Calculated properties

- Si(100)-(2×1):I with one I per dimer atom, etch step (*Si)2(*SiI)SiI + HF(g) → (*Si)2(*SiI)SiF + HI(g) (HF replacing I), simulation box with 1.18 nm² in-plane area: r2SCAN+rVV10 (remark: includes the strain of a crowded layer; its k-points omit Γ, so the gap may be too wide) vacuum-aligned lowest unoccupied level of the product slab, free of gaseous products -4.20 eV
- hydroxylated m-HfO2(-111) surface with 2.3 nm⁻² terminal and 2.3 nm⁻² bridging OH, reaction O-H* + O-Mg(C5H5)* → (O)2Mg* + CpH (later ligand exchange; following O-H* + MgCp2 → O-Mg(C5H5)* + CpH; the grafted Mg is bonded to two O and one OH of the surface), simulation box cross-sectional area: 1.31 nm2: HSE06-D3(BJ)//r2SCAN+rVV10 lowest unoccupied energy level of the product slab with respect to vacuum, without any gaseous by-product -1.57 eV